Within a calculation of masses (PBEsol's bands fitted to HSE06's, with spin-orbit coupling), Cl2IRb (R-3m) (carriers: both) is found to have a Nv*K* for holes (HSE06) of 1.8, an assured valence-band Fermi surface complexity factor Nv*K* from HSE06 of 1.3 and a HSE06 minimum direct VB1–VB2 splitting near the VBM of 0.58 eV.